DFT results

According to r2SCAN+rVV10, N substituting for C (next to 6 Hf) in Hf2Ta4C5 in C2/m (1 in 15) has a density of states within about 0.4 eV of the Fermi level of 0.281 states/eV per atom.

At the r²SCAN level, Sn4Pd11Al in Ama2 (distant pair) shows a shortest distance between the two Al atoms of 4.987 Å.

At the r²SCAN level, the neutral Pt vacancy (V_Pt) in Pd7Pt2 in P-62m (27-atom simulation cell) shows a mean outward shift of the defect site's first shell of neighbours of -0.157 Å and a largest shift of a host atom of 0.774 Å.

According to HSE06, Hg2ZnMgSTe3 in Amm2 has a volume of 31 Å³ per atom.